## In2Al2GaSb4As (space group Imm2, orthorhombic)
DFT-r2SCAN results
ρ: 5.033 g/cm^3
average nearest-neighbour interatomic distance: 2.641 Å
a: 4.400 Å
b-axis lattice constant: 22.03 Å
unit cell dimension c: 6.232 Å
average of the 4 shortest interatomic distances from the Sb site: 2.723 Å

## In2Ga2Se3S (space group Pm, monoclinic)
DFT-r2SCAN results
ρ: 4.371 g/cm^3
average nearest-neighbour interatomic distance: 2.452 Å
a: 6.894 Å
b-axis lattice constant: 3.839 Å
unit cell dimension c: 9.687 Å
angle β between the conventional lattice vectors a and c: 109.0 degrees

## Sr2Cu2HfSe5 (space group C2/m)
DFT-r2SCAN results
ρ: 6.213 g/cm^3
average nearest-neighbour interatomic distance: 2.569 Å
a: 13.55 Å
b-axis lattice constant: 4.031 Å
unit cell dimension c: 9.557 Å
angle β between the conventional lattice vectors a and c: 116.2 degrees

## GaAlP2 (space group R3m, rhombohedral)
DFT-HSE06 results
ρ: 3.218 g/cm^3
average nearest-neighbour interatomic distance: 2.367 Å
a: 3.869 Å
unit cell dimension c: 37.90 Å
average of the 4 shortest interatomic distances from the P site: 2.369 Å

## Ba2GeAl (space group R3m, rhombohedral)
DFT-PBEsol results
ρ: 4.194 g/cm^3
average nearest-neighbour interatomic distance: 2.937 Å
a: 4.329 Å
unit cell dimension c: 27.39 Å
average of the 3 shortest interatomic distances from the Ge site: 2.556 Å

## La2YRh3C6 (space group C2)
DFT-r2SCAN results
ρ: 7.129 g/cm^3
average nearest-neighbour interatomic distance: 1.887 Å
a: 8.834 Å
b-axis lattice constant: 6.638 Å
unit cell dimension c: 5.975 Å
angle β between the conventional lattice vectors a and c: 96.38 degrees

## Cu2ZnGa2Se5 (space group Cm)
DFT-r2SCAN results
ρ: 5.481 g/cm^3
average nearest-neighbour interatomic distance: 2.401 Å
a: 20.54 Å
b-axis lattice constant: 3.956 Å
unit cell dimension c: 5.634 Å
angle β between the conventional lattice vectors a and c: 105.9 degrees

## Ge2PtSe5S (space group Cm, monoclinic)
r2SCAN+rVV10 results
ρ: 6.367 g/cm^3
average nearest-neighbour interatomic distance: 2.475 Å
a: 13.44 Å
b-axis lattice constant: 3.612 Å
unit cell dimension c: 8.609 Å
angle β between the conventional lattice vectors a and c: 106.7 degrees